1. hexagonal HgO (space group P3121), neutral Hg vacancy, 24-atom cell, O-rich: r²SCAN+D3(BJ) formation energy 2.5 eV
2. SnSiO4 (space group C222_1, no. 20), neutral point defect Va_{Sn}, 24-site supercell, all Δμ = 0 relative to the elemental phases: r²SCAN+D3(BJ)-ATM formation energy 11.3 eV
3. Cd3S2Se (space group Cm, no. 8), neutral point defect Va_{Se} (site 1 of 2), 36-site supercell, all Δμ = 0 relative to the elemental phases: PBEsol formation energy 2.6 eV
4. Al2PAs (space group Pm, no. 6), neutral point defect Va_{Al} (site 2 of 6), 24-site supercell, all Δμ = 0 relative to the elemental phases: PBEsol (remark: doubtful: the cell, or its vacuum, may be too small for this result) formation energy 3.4 eV
5. tetradymite-type Sb2SeTe2, neutral point defect Va_{Sb}, (0001) biaxial strain ε = +2%, 35-atom cell, relative to the pure elements: PBE+D3(BJ) formation energy 2.0 eV
6. LiFeP (space group P4/nmm, no. 129), neutral point defect Va_{Li}, 24-site supercell, all Δμ = 0 relative to the elemental phases: vdW-DF-C09 formation energy 1.8 eV
7. B11 TiCu, neutral point defect Va_{Cu}, 32-atom host supercell, Ti-rich regime: PBE formation energy 1.0 eV
8. InAl3N3As (space group P3m1), neutral As-on-Al antisite (next to 1 N), under +3% of biaxial strain in the (0001) plane (on the ordered crystal's own axes), 32-atom cell, from the pure elements: PET-OMAD-S (machine-learned potential) formation energy 0.5 eV
9. Ge3Si3N8 (space group C2, no. 5), neutral point defect Ge_{Si} (site 2 of 2), 28-site supercell, all Δμ = 0 relative to the elemental phases: PBE (remark: doubtful: it includes the strain energy of another functional's geometry) formation energy 2.6 eV
10. Cd5HgS6 (space group P3m1, no. 156), neutral point defect Va_{Cd} (site 3 of 5), 36-site supercell, all Δμ = 0 relative to the elemental phases: PBEsol formation energy 3.8 eV
11. TiNiSi4 (space group R-3m, no. 166), neutral point defect Va_{Si} (7-fold site), 24-site supercell, all Δμ = 0 relative to the elemental phases: WC (remark: doubtful: it includes the strain energy of another functional's geometry) formation energy 1.8 eV
12. Si2CO6 (space group C2, no. 5), neutral point defect Si_{C}, 36-site supercell, all Δμ = 0 relative to the elemental phases: PBEsol formation energy -5.1 eV